Simulation summary

FeVSe2 (space group P21/c)
functional: r2SCAN+rVV10
average QTAIM charge of Fe: 0.51 e
average QTAIM charge of V: 1.19 e
average QTAIM charge of Se: -0.85 e